According to DFT (PBEsol), LaZnAs2 (P4/nmm) has a Hill shear modulus of 30.97 GPa, an isotropic Young's modulus in the Voigt–Reuss–Hill (VRH) scheme of 81.33 GPa, an elastic constant C11 of 110.7 GPa, an elastic constant C12 of 45.28 GPa, an elastic constant C13 of 58.64 GPa and an elastic constant C33 of 107.4 GPa. According to vdW-DF3-opt2, a neutral sulfur antisite on the aluminum site in CaCu2AlS4 (I-42m) (32-atom simulation cell) has a density of electronic states g(E) within roughly 0.4 eV on either side of the Fermi level of 0.297 states/eV per atom. According to vdW-DF-cx, the (11-20) surface of La4N2O (R-3m) (3.6 Å film) (remark: doubtful: it includes the strain energy of another functional's geometry) has a specific surface energy of 1.10 J/m². According to r2SCAN meta-GGA, SrPtO3 (R-3) has an atomic volume of 14.1 Å³ per atom. According to r2SCAN+SOC, the (110) surface of Au4Al3 (I4/mmm) (12.2 Å film) has a calculated energy band gap of 0.00 eV. At the DFT (PBEsol) level, a CrMnAl(100) slab (I4mm) (4.2 Å slab) (remark: doubtful: the cell's symmetry or starting geometry may have kept it from a lower structure) shows a density of electronic states g(E) within roughly 0.2 eV on either side of the Fermi level of 0.843 states/eV per atom, a spin polarization near E_F of -19.06 % and a highest spin moment of any atom of 2.765 μ_B. At the DFT (PBEsol) level, an Y5ZrSb6(010) slab (C2/m) (19.3 Å slab) shows a workfunction of 3.70 eV. According to SG4, WZ aluminum arsenide has a directional harmonic mean hole mass ⟨1/m_h*⟩⁻¹ of 0.291 m_e and a median ħω of optical transitions of 4.191 eV. At the r2SCAN meta-GGA level, In4Ag7AuBi2Sb2 (Cm) shows a ΔE_f of 0.05 eV/atom. At the HSE06 hybrid DFT level, Sr3SSe2 (P-3m1) shows a calculated direct gap E_g,dir of 3.727 eV. According to mBEEF, oxygen at the nitrogen position (next to 4 Hf and 2 W) in HfW3N2 (P4mm) (1 out of 8) has a density of electronic states g(E) within roughly 0.4 eV on either side of the Fermi level of 0.319 states/eV per atom. According to r2SCAN meta-GGA, a neutral Ni vacancy in TaNbCo5Ni (P4/mmm) (32-atom cell) has a density of electronic states g(E) within roughly 0.4 eV on either side of the Fermi level of 0.810 states/eV per atom. According to DFT (PBEsol), a neutral molybdenum antisite on the titanium site in TiMoCo6 (P4/mmm) (32-atom simulation cell) has a mean outward displacement of first-shell atoms from the defect site of -0.013 angstrom and a largest displacement of a host atom of 0.018 angstrom. According to r2SCAN meta-GGA, the (11-20) surface of MgPbSSe (P-6m2) (8.0 Å film) has an electron affinity of 3.41 eV. According to r2SCAN meta-GGA, carbon at the nitrogen position (site 2 of 4) in ordered Ta0.25Nb1.75N (P3m1) (1 out of 16) has a lattice constant a of 3.124 angstrom, a unit-cell parameter c of 19.42 angstrom, a mean dopant-site bond length (CN = 6) of 2.174 angstrom and a relative change in mean atomic volume of 0.187 %. At the HSEsol level, VWCr2 (P4/mmm) shows a density of electronic states g(E) within roughly 0.4 eV on either side of the Fermi level of 0.492 states/eV per atom. According to HSE06 hybrid DFT, a Na2LiCoH6(110) slab (Fm-3m) (4.9 Å slab) has an electron affinity of 1.68 eV. According to DFT (PBEsol), a Ba5Sb4(001) slab (Cmce) (13.5 Å slab) has an electron affinity of 1.95 eV. According to r2SCAN meta-GGA, calcium at the potassium position in K2CdO2 (Pbcn) (1 out of 16) has an energy of substitution of -1.44 eV. According to HSE06 hybrid DFT, the (110) surface of Zr2AuB2 (Cmmm) (6.1 Å film) has a calculated energy band gap of 0.00 eV. At the DFT-LDA level, a theta-CuGa2(001) slab (5.8 Å slab) shows a density of electronic states g(E) within roughly 0.2 eV on either side of the Fermi level of 0.483 states/eV per atom. According to vdW-DF2, HfZrTiS3Se3 (Cm) (remark: doubtful: it includes the strain energy of another functional's geometry) has a ΔE_f of -1.49 eV/atom. At the r2SCAN+D3(BJ) level, an isolated sheet of ordered GaSe0.25S0.75 (C2/m) (1-layer slab) shows a m_e* of 0.24 m_e. At the optB86b-vdW level, a neutral P interstitial in Hf4Bi2AsP (P-3m1) (32-atom cell, from the pure elements) (remark: doubtful: it includes the strain energy of another functional's geometry) shows an E_f of 2.32 eV. According to AM05, a neutral Hf vacancy in HfInSe2 (R3m) (28-atom cell, from the pure elements) (remark: doubtful: it includes the strain energy of another functional's geometry) has an E_f of 2.83 eV. At the r2SCAN meta-GGA level, LaNi4Ga6 (P-6m2) shows a density of electronic states g(E) within roughly 0.4 eV on either side of the Fermi level of 0.405 states/eV per atom. At the vdW-DF2 level, Sr2IrPt (R3m) shows a calculated energy band gap of 0.00 eV. At the HSE06 hybrid DFT level, Mo2Co5Rh (Amm2) shows a density of electronic states g(E) within roughly 0.4 eV on either side of the Fermi level of 0.523 states/eV per atom, a spin polarization near E_F of 7.91 % and a highest spin moment of any atom of 1.708 μ_B. At the HSE06 hybrid DFT level, arsenic at the silicon position (site 4 of 5) in Si5C7 (Pmm2) (1 out of 20) shows a density of electronic states g(E) within roughly 0.4 eV on either side of the Fermi level of 0.097 states/eV per atom. According to PET-OMat-S (machine-learned potential), a MoMnGaC(11-20) slab (P-3m1) (5.9 Å slab) has a specific surface energy of 2.02 J/m². At the HSE06 hybrid DFT level, a CaAuGa(100) slab (C2/m) (7.7 Å slab) shows a workfunction of 2.88 eV. At the r2SCAN meta-GGA level, a FeNi2(101) slab (I41/amd) (10.3 Å slab) shows a specific surface energy of 2.62 J/m².